Simulation summary

According to transition-state theory with Eckart tunneling on ωB97M-V//ωB97X-D3(BJ), the gas-phase abstraction Cu(P(CH3)3)(acac) + O → Cu(P(CH2)(CH3)2)(acac) + OH (acac: acetylacetonate) (remark: not checked against measurements; in ωB97M-V at 300 °C it's limited by collisions, so only an upper bound; overstated, as the saddle lies below the reactants; the pair may be trapped as a complex) has a log₁₀ of the second-order rate constant (cm³ molecule⁻¹ s⁻¹) in the infinite-pressure limit at 100 °C of -9.2, a log₁₀ of the second-order rate constant (cm³ molecule⁻¹ s⁻¹) in the infinite-pressure limit at 200 °C of -9.2, a log₁₀ of the second-order rate constant (cm³ molecule⁻¹ s⁻¹) in the infinite-pressure limit at 300 °C of -9.2 and a log₁₀ of the second-order rate constant (cm³ molecule⁻¹ s⁻¹) in the infinite-pressure limit at 400 °C of -9.1. According to transition-state theory with Eckart tunneling on PBE0-D3(BJ)//ωB97X-D3(BJ), the ligand-exchange reaction Mo(C3H5)(C5H5)(CO)2 + TiCl4 → MoCl(C5H5)(CO)2 + Ti(CH2CHCH2)Cl3 in the gas phase (remark: not checked against measurements) has a log₁₀ of the second-order rate constant (cm³ molecule⁻¹ s⁻¹) in the infinite-pressure limit at 100 °C of -36.3, a log₁₀ of the second-order rate constant (cm³ molecule⁻¹ s⁻¹) in the infinite-pressure limit at 200 °C of -31.8, a log₁₀ of the second-order rate constant (cm³ molecule⁻¹ s⁻¹) in the infinite-pressure limit at 300 °C of -28.9 and a log₁₀ of the second-order rate constant (cm³ molecule⁻¹ s⁻¹) in the infinite-pressure limit at 400 °C of -26.8. According to transition-state theory with Eckart tunneling on PBE0-D3(BJ)//ωB97X-D3(BJ), the gas-phase addition WO2Cl2 + SiH3N(CH3)2 → WO(N(CH3)2)(SiH3O)Cl2 (remark: not checked against measurements; overstated, as the saddle lies below the reactants; may be far slower at low pressure) has a log₁₀ of the second-order rate constant (cm³ molecule⁻¹ s⁻¹) in the infinite-pressure limit at 100 °C of -14.8, a log₁₀ of the second-order rate constant (cm³ molecule⁻¹ s⁻¹) in the infinite-pressure limit at 200 °C of -15.2, a log₁₀ of the second-order rate constant (cm³ molecule⁻¹ s⁻¹) in the infinite-pressure limit at 300 °C of -15.4 and a log₁₀ of the second-order rate constant (cm³ molecule⁻¹ s⁻¹) in the infinite-pressure limit at 400 °C of -15.5. According to transition-state theory with Eckart tunneling on r2SCAN-D4//ωB97X-D3(BJ), SnCl2I2 + HI → SnClI3 + HCl (gas-phase protonolysis) (remark: the same calculation in ωB97M-V missed its lab check on rates) has a log₁₀ of the second-order rate constant (cm³ molecule⁻¹ s⁻¹) in the infinite-pressure limit at 100 °C of -21.6, a log₁₀ of the second-order rate constant (cm³ molecule⁻¹ s⁻¹) in the infinite-pressure limit at 200 °C of -20.0, a log₁₀ of the second-order rate constant (cm³ molecule⁻¹ s⁻¹) in the infinite-pressure limit at 300 °C of -18.8 and a log₁₀ of the second-order rate constant (cm³ molecule⁻¹ s⁻¹) in the infinite-pressure limit at 400 °C of -18.0. At the transition-state theory with Eckart tunneling on r2SCAN-D4//ωB97X-D3(BJ) level, the gas-phase protolysis Ta(CH3)Cl4 + HCl → TaCl5 + CH4 (remark: the same calculation in ωB97M-V missed its lab check on rates) shows a log₁₀ of the second-order rate constant (cm³ molecule⁻¹ s⁻¹) in the infinite-pressure limit at 100 °C of -16.4, a log₁₀ of the second-order rate constant (cm³ molecule⁻¹ s⁻¹) in the infinite-pressure limit at 200 °C of -15.8, a log₁₀ of the second-order rate constant (cm³ molecule⁻¹ s⁻¹) in the infinite-pressure limit at 300 °C of -15.4 and a log₁₀ of the second-order rate constant (cm³ molecule⁻¹ s⁻¹) in the infinite-pressure limit at 400 °C of -15.0. At the transition-state theory with Eckart tunneling on PBE0-D3(BJ)//ωB97X-D3(BJ) level, the gas-phase ligand exchange Ir(EtCp)(CO)2 + AlCl3 → IrCl(CO)2 + Al(EtCp)Cl2 (remark: not checked against measurements; in ωB97M-V at 300 °C it's limited by the products' separation, so only an upper bound; the pair may be trapped as a complex) shows a log₁₀ of the second-order rate constant (cm³ molecule⁻¹ s⁻¹) in the infinite-pressure limit at 100 °C of -28.2, a log₁₀ of the second-order rate constant (cm³ molecule⁻¹ s⁻¹) in the infinite-pressure limit at 200 °C of -24.0, a log₁₀ of the second-order rate constant (cm³ molecule⁻¹ s⁻¹) in the infinite-pressure limit at 300 °C of -21.3 and a log₁₀ of the second-order rate constant (cm³ molecule⁻¹ s⁻¹) in the infinite-pressure limit at 400 °C of -19.5. According to transition-state theory with Eckart tunneling on PBE0-D3(BJ)//ωB97X-D3(BJ), the gas-phase oxidative addition Ir(acac)(cod) + N2H4 → Ir(acac)(NH2)2(cod) (acac: acetylacetonate, cod: 1,5-cyclooctadiene) (remark: the same calculation in ωB97M-V missed its lab check on rates; spin-contaminated; may be far slower at low pressure) has a log₁₀ of the second-order rate constant (cm³ molecule⁻¹ s⁻¹) in the infinite-pressure limit at 100 °C of -39.1, a log₁₀ of the second-order rate constant (cm³ molecule⁻¹ s⁻¹) in the infinite-pressure limit at 200 °C of -33.9, a log₁₀ of the second-order rate constant (cm³ molecule⁻¹ s⁻¹) in the infinite-pressure limit at 300 °C of -30.5 and a log₁₀ of the second-order rate constant (cm³ molecule⁻¹ s⁻¹) in the infinite-pressure limit at 400 °C of -28.1. According to transition-state theory with Eckart tunneling on r2SCAN-D4//ωB97X-D3(BJ), gas-phase N2H4 activation by Ru(CH2CHCH2)2 through oxidative addition to yield Ru(CH2CHCH2)2(NH2)2 (remark: the same calculation in ωB97M-V missed its lab check on rates; spin-contaminated; may be far slower at low pressure) has a log₁₀ of the second-order rate constant (cm³ molecule⁻¹ s⁻¹) in the infinite-pressure limit at 100 °C of -12.5, a log₁₀ of the second-order rate constant (cm³ molecule⁻¹ s⁻¹) in the infinite-pressure limit at 200 °C of -13.0, a log₁₀ of the second-order rate constant (cm³ molecule⁻¹ s⁻¹) in the infinite-pressure limit at 300 °C of -13.2 and a log₁₀ of the second-order rate constant (cm³ molecule⁻¹ s⁻¹) in the infinite-pressure limit at 400 °C of -13.4.